Calculated properties

Calculations on an oxygen-site vacancy (VO) in Y3O4Br (Cmcm) (Wyckoff 4c, x = 0, y = 0.57, z = 0.25, in the chemical potential limit that most favors the defect) with r2SCAN with HSE06 band edges yield an energy of defect formation with the Fermi level at the gap centre of -0.88 eV.
With r2SCAN with HSE06 band edges, we obtain for antisite arsenic on the phosphorus sublattice (AsP) in BeSiAsP (Cc) (defect formation energy minimized over growth conditions) an energy of defect formation with the Fermi level at the gap centre of 0.08 eV.